[r2SCAN meta-GGA] Cu2As on GaN(10-10): specific interfacial energy = 1.37 J m-2
[r2SCAN meta-GGA] 4H-SiC(0001)–IrSn2 interface: specific interfacial energy = 1.61 J m-2